When Y2AsN in P4/mmm is calculated with DFT-LDA (remark: doubtful: the cell and its end members may not have kept one structure), the energy of mixing from YN and YAs in the Fm-3m structure is 461.4 meV/atom.